Computed values

the elementary step CHCH₂CHC* + * → CCH₂CHC* + H* on Rh(211) was studied in r2SCAN+rVV10//rev-vdW-DF2 (remark: not checked against measurements; the slab's lower magnetic state isn't used), where its reaction energy (each species adsorbed separately) equals -0.60 eV.

*CNH → *CN + *H on CoSi₂(111) (Si-terminated) was studied in RPBE//rev-vdW-DF2 (remark: not checked against measurements), where its reaction energy (each species adsorbed separately) equals 0.18 eV.

The reaction Hf-O + H2O → Hf-OH + H-O of one molecule with one Hf-O bond in HfSiO₄ with an amorphous structure (at one 2.1 Å bond picked for a low transition state, with the attacked Hf bonded to 5 O, and the leaving O to 3 Hf at angles of 97° and 108° to the bond) was studied in PBE0-D3(BJ) on r2SCAN+rVV10 geometries (remark: the same calculation in r2SCAN+rVV10 missed its lab check on reaction energies; a learned potential made the glass; the search is unsure in glasses with a metal; the attacked bond doesn't fully break), where its reaction energy (from the free gas and the empty glass, negative if favourable) equals -0.74 eV.

Within optB88-vdW//rev-vdW-DF2, the reaction Ta(NH2)F* → Ta(HF)(NH)* on N-terminated ε-TaN(10-11) (remark: this method puts whole depositions too far uphill) is found to have a reaction energy (each species adsorbed separately) of 2.11 eV.